DFT results

Crystal & Symmetry & Case & Theory & Remark & Result \\
\hline
A-cerium sesquioxide & - & (112̄0)-plane biaxial strain: -3% & DFT-PBEsol & - & spin polarization near the Fermi level 92.50 %; largest local spin magnetic moment μ_spin 0.886 μ_B; energy difference ΔE with respect to the unstrained lattice 16.76 meV per atom; mean in-plane stress (negative in compression) -5.944 GPa \\
InVF6 & Fm-3m & - & DFT-r2SCAN & - & spin polarization near the Fermi level 100 %; largest local spin magnetic moment μ_spin 1.887 μ_B \\
KRuO₃ & P2₁/m, monoclinic & - & DFT-r2SCAN & doubtful: two programs disagree under PBEsol & spin polarization near the Fermi level 99.94 % \\
Ni2Cu4Al & R3m & -2.4% biaxial strain in the (0001) plane, other dimensions held & DFT-HSE06 & doubtful & spin polarization near the Fermi level -10.98 %; largest local spin magnetic moment μ_spin 1.052 μ_B \\
Cr₂Ga₂Se₅ & P3̄m1, trigonal & - & r2SCAN+rVV10 & doubtful & spin polarization near the Fermi level 84.97 % \\
cubic perovskite CaVO₃ & - & - & DFT-PBEsol & doubtful: the k-mesh, or the interpolation on it, may be too coarse & spin polarization near the Fermi level 9.32 %; largest local spin magnetic moment μ_spin 0.206 μ_B \\
TiFe₆Ge₄Si₂ & P6/mmm, hexagonal & ε = +3% along [11̄00], all other strain components zero & HSEsol & - & spin polarization near the Fermi level 3.92 % \\
Sc₃RhCo₂ & I4/mmm, tetragonal & I4/mmm-ordered, unlike-pair fraction 56% & DFT-r2SCAN & - & spin polarization near the Fermi level 16.83 %; largest local spin magnetic moment μ_spin 1.103 μ_B \\
TbAuCu₄ & F4̄3m, cubic & - & DFT-PBEsol & - & spin polarization near the Fermi level -69.53 % \\
MnFe3Pd & I4mm & - & DFT-PBEsol & - & spin polarization near the Fermi level -2.96 %; largest local spin magnetic moment μ_spin 3.181 μ_B \\
FePt₆Ni & P4/mmm, tetragonal & - & WC & doubtful & spin polarization near the Fermi level -23.63 % \\
Ni₅Cu₃ & R3̄m, rhombohedral & - & DFT-r2SCAN & doubtful & spin polarization near the Fermi level -65.49 % \\